compound; space group; functional; remark; formation energy [eV/atom]; experimental value
AgCd2GaO4; P2/m; MACE-MPA-0 (machine-learned potential); -; -1.08; -
Y2InGaO6 (yttrium indium gallium oxide); P-6m2, hexagonal; DFT-LDA; doubtful: it includes the strain energy of another functional's geometry; -3.01; -
WO3; Pm-3m; DFT (PBEsol); doubtful: it includes the strain energy of another functional's geometry; -2.16; formation enthalpy -843 kJ/mol (ReO3 type)
Na2SrSnO4 (sodium strontium tin oxide); P-6m2, hexagonal; DFT (PBEsol); doubtful: it includes the strain energy of another functional's geometry; -1.85; -
HfTaNbN3 (hafnium tantalum niobium nitride); Imm2, orthorhombic; DFT (PBE); doubtful: it includes the strain energy of another functional's geometry; -1.20; -
SnGe7 (tin germanide); P3m1, trigonal; DFT-LDA; -; 0.04; -
NbWTi2O8 (niobium tungsten titanium oxide); Pm, monoclinic; rSCAN; doubtful: it includes the strain energy of another functional's geometry; -2.89; -
MgZn2O3 (magnesium zinc oxide); Cmc21, orthorhombic; AM05; -; -1.94; -
Ba2MgNi4Ge4 (barium magnesium nickel germanide); Cmcm, orthorhombic; DFT (PBE); -; -0.48; -
YInAl2O6 (yttrium indium aluminum oxide); R32, rhombohedral; AM05; doubtful: it includes the strain energy of another functional's geometry; -2.70; -
gamma-Sn3N4; -; PBEsol+D3; doubtful: it includes the strain energy of another functional's geometry; -0.09; -
PNbSb2O10; Pm, monoclinic; SevenNet-l3i5 (machine-learned potential); -; -1.57; -
GaTe (gallium telluride); P63/mmc, hexagonal; PET-OMAD-S (machine-learned potential); doubtful: it includes the strain energy of another functional's geometry; -0.15; GaTe (C2/m): formation enthalpy -78 kJ/mol (298 K, calorimetry)
SnGe2Si2; Cm; MACE-MPA-0 (machine-learned potential); -; 0.07; -
La2ScAlO6; I4/m; DFT (PBEsol); -; -3.52; -
Ti4Cr2CN; P-3m1, trigonal; optB88-vdW; doubtful: it includes the strain energy of another functional's geometry; -0.64; -